First-principles data

1. CH3N(CH2)NH2(ads) → CH3N(CH)NH2(ads) + H(ads) on the Rh(111) surface: harmonic transition-state theory on rev-vdW-DF2 (remark: this method missed its lab check on barriers) log10 of the forward rate constant in s⁻¹ (200 °C) 7.9, log10 of the forward rate constant in s⁻¹ (300 °C) 8.8, log10 of the forward rate constant in s⁻¹ (400 °C) 9.5, log10 of the backward rate constant in s⁻¹ (300 °C, per site at unit coverages) 7.0
2. gaseous TiCp2Cl⁻, triplet, anion of: chlorobis(cyclopentadienyl)titanium: r²SCAN-D4//ωB97X-D3(BJ) (remark: the singlet is spin-contaminated, so the true gap may differ much) electronic energy of the singlet relative to the triplet 0.16 eV
3. bare (0001) face of ruthenium, dicarbonyl(cyclopentadienyl)(ethyl)ruthenium adsorbed, 1.01 nm² periodic slab model: r²SCAN+rVV10 shortest distance from the molecule's C to the surface's Ru 2.04 Å, shortest distance from the molecule's O to the surface's Ru 2.13 Å, shortest distance from the molecule's Ru to the surface's Ru 2.79 Å, elongation of the molecule's most stretched C-O bond on adsorption 9 %, net Bader charge of the adsorbed molecule -0.93 e
4. Sn_In-H complex near the a-HfO2/a-In2O3 interface, at a depth of 0.3 Å in amorphous In2O3 from interface 1: r2SCAN meta-GGA (remark: one site in one model; one charge is only metastable; the glass itself may hold the carrier; the same calculation in HSE06 missed its lab check) transition level above valence band of amorphous In2O3 (+1/0) 1.52 eV
5. Cl2 adsorbed on bare monoclinic ZrO2(-111), coverage 0.75 per nm², intact: RPBE-D3//r²SCAN+rVV10 (remark: not checked against measurements; at best metastable, as a reacted form is lower in r2SCAN+rVV10) adsorption energy (negative if bound) -0.54 eV
6. V_O with added F near the a-SiO2/a-InGaZnO4 interface, at a depth of 1.3 Å in amorphous InGaZnO4 from interface 1: HSE06 hybrid DFT (remark: one site in one model; shallow levels aren't counted) stable charge across the gap of amorphous InGaZnO4 1 e
7. SiMe2(NMe2)2 adsorbed on bare Co(0001), coverage 1.19 × 10¹⁴ cm⁻², molecular state: vdW-DF2 (remark: the same calculation in r2SCAN+rVV10 missed its lab check) adsorption energy (negative if bound) -0.61 eV
8. (0001)-oriented α-Al2O3 with a hydroxylated surface (15.3 bridging OH sites/nm²), band of the rock of CH3 bonded to Si (mixed with the bend of OH bonded to two Al; the higher in wavenumber of 2 such; 4 modes per cell) at the reacting site after the step O-H* + SiMe2(NMe2)2 → O-SiMe2(NMe2)* + HNMe2, slab model with a cell area of 1.4 nm²: rev-vdW-DF2 (remark: such values missed their lab check in r2SCAN+rVV10; the product may have lower forms) harmonic wavenumber (intensity-weighted mean) 782 cm-1